Calculated properties

RuAl(001)/KNbO3(001)/RuAl(001) capacitor (P4mm film, Ru-terminated electrodes) under short-circuit boundary conditions, N = 16 cation planes, terminations NbO2 (bottom) and KO (top), RuAl electrodes, CsCl structure, in-plane lattice set by the film, sharp interfaces, single domain, P away from the top interface; r2SCAN+rVV10 (remark: not checked against measurements; the electrode is strained by up to 5.8%; sensitive to the k-mesh; carriers spilled into the film in r2SCAN+rVV10, so barriers and fields reflect a pinned band edge, not the interface); electric displacement field at the center of the film: 31.2 μC/cm2
a shorted capacitor of wurtzite GaN (0001) between NiO2-ended LaNiO3(001) electrodes, 8 cation planes thick, cubic perovskite LaNiO3 strained to fit the film, single domain; r2SCAN+rVV10 (remark: not checked against measurements; an electrode reconstructed; an interface reacted; sensitive to spin); electric displacement field at the center of the film: 133.4 μC/cm2
wurtzite Ga0.67Sc0.33N(0001) sandwiched between short-circuited Ti-terminated TiB2(0001) electrodes, 8 cation planes, zigzag-chain ordered alloy of the minority cation, AlB2-type TiB2 clamped to the film's in-plane lattice parameter, single-domain film; r2SCAN+rVV10 (remark: not checked against measurements; the electrode is strained by up to 5.3%; an interface reacted; rough, as the potential in the film isn't linear); electric displacement field at the center of the film: 119.2 μC/cm2